Simulation summary

1. tetragonal NaCd2InS4 (space group I-42m, No. 121): WC calculated VBM–CBM gap 1.41 eV